Computed values

* Ir9ZrHf2 in P4/mmm: r²SCAN cell volume per atom 15.4 Å^3/atom